Calculated properties

crystal, symmetry, functional, remark, result, experimental value
Zr3Si5-contacted silicon with 1/3 Be occupancy of plane 2 at a doping level of 3×10²⁰/cm³, -, GGA-PBEsol, -, work of separation 2.71 J/m², -
Au3InBi(1 0 0), P21/c, r2SCAN+rVV10, -, work function 4.10 eV, -
YPt2B2C, I4/mmm, r2SCAN meta-GGA, -, net magnetic moment 0.00 μB per atom, -
cation-first junction between InAs and underlying AlGa3Sb4 held at −1% strain, -, VASP (PBE), positive if it keeps its carrier in the second material, valence band offset 0.451 eV; conduction band offset -1.01 eV, -
PdBe (B2) with Be richness of 0.15, -, "Our DFT code (PBE, five facets)", -, mean work function 4.65 eV; spread of the work function 153 meV; mean surface stress 2.46 N/m, -
KNbB2O6, Cc, r2SCAN meta-GGA, -, volume 13.3 Å³ per atom, -
InOBr(0 0 1), Pmmn, r2SCAN+rVV10, -, electron affinity by the slab's functional 4.89 eV; ionisation energy by the slab's functional 7.52 eV, -
RbI7, P21/c, HSE06 hybrid DFT, -, calculated band gap 1.53 eV, -
Y2ThTe3, P-6m2, r2SCAN+rVV10, -, formation energy -1.45 eV per atom, -
SbIO6, P312, r2SCAN+rVV10, -, net magnetic moment 0.00 μB per atom, -
La2GeI2, R-3m, r2SCAN+rVV10, -, barrier to sliding 1.33 meV/Å², -
Li2PdO2, Immm, G₀W₀@r2SCAN, -, least direct gap by G0W0 from r2SCAN 3.77 eV; excess of the least direct gap over the band gap by G0W0 from r2SCAN 0.42 eV, -
BaAuSb, P63/mmc, GGA-PBE, -, density 7.93 g/cm³; energy above competing phases -159 meV/atom; cohesive energy 3.48 eV/atom; states at Fermi level 0.04 per eV per atom, -
BaFe2Al9H2, Cmmm, r2SCAN meta-GGA, -, formation energy -0.28 eV per atom, -
defect chalcopyrite HgGa2S4, I-4, evGW0 from r2SCAN, -, least direct gap by evGW0 3.19 eV, smallest direct gap = 2.84 eV
Ba3MgS3Cl2(10-10), P63/mcm, r2SCAN+rVV10, -, surface energy 0.54 J/m², -
Pd/Co3/Re5 (ε = +0.5%), -, GGA-PBEsol, -, strain energy of magnet and cap 2.29 J/m², -
"GaN: the GaN(10−10) surface with 1 Ga and 4 H added, structure c60c56", -, r2SCAN meta-GGA, -, energy from the start -2.52 eV, -
CdBr, I4/mmm, r2SCAN+rVV10, -, calculated least direct gap 1.26 eV, -
"CuInSe2 doped to 10^19 cm⁻³ with magnesium and prepared at a growth temperature of 850 °C, a copper share of 1 and an anion share of 1", -, VASP (PBEsol with hybrid band edges), a lower limit, log10 of the solubility per cm³ 21.50, -
LiBa2LuSi2, P-4m2, r2SCAN meta-GGA, -, net magnetic moment 0.00 μB per atom, -
V2Mo2O11(1 -1 0), P-1, "HSE06, with the vacuum from r2SCAN+rVV10", -, ionisation energy by HSE06 8.89 eV; electron affinity by HSE06 6.24 eV, -
B2 HfRu, -, r2SCAN meta-GGA, -, density 13.82 g/cm³; energy above competing phases -295 meV/atom; cohesive energy 7.24 eV/atom; states at Fermi level 0.17 per eV per atom, -
Li4TlSbO6, C2/m, HSE06 hybrid DFT, -, calculated least direct gap 3.20 eV, -
Na2ThTe3, C2/c, HSE06 hybrid DFT, -, calculated least direct gap 1.99 eV, -
Si-polar 3C-SiC(111) surface with 2/3 ML of F and 1/3 ML of Cl at a strain of +2.5%, -, HSE06 hybrid DFT, -, ionisation potential 8.14 eV, -
Ir2ZrGa, Fm-3m, r2SCAN meta-GGA, -, density 14.15 g/cm³; cohesive energy 6.42 eV/atom; states at Fermi level 0.283 per eV per atom, -
antiperovskite Ca3SbN, -, r2SCAN+rVV10, -, density 3.77 g/cm³; energy above competing phases -136 meV/atom; cohesive energy 4.18 eV/atom, -
0.5-µm-thick Ga4As3P layer doped at 1 × 10¹⁵ cm⁻³, -, VASP (mBJ), -, breakdown voltage 22.2 V; electrons' ionisation threshold 3.01 eV; electrons' drift velocity at breakdown 0.528 10⁷ cm/s, -
700 °C-grown Ge with 10^20.29/cm³ Ga doping, -, VASP (PBEsol with hybrid band edges), "in holes, at the solubility limit", log10 of the doping limit per cm³ 20.49, -
four-coordinate F adjacent to Sr in HfO2 (Δμ(O) = −1 eV), -, "VASP (HSE06 single points, Freysoldt)", Fermi level 2 eV below the conduction edge, formation energy 0.100 eV, -
MOF Cd(pyz)2TaOF5, -, VASP (PBE-D3), -, free diameter at the neck 4.28 Å; binding of CO2 40.9 kJ/mol; binding of C2H2 42.4 kJ/mol, -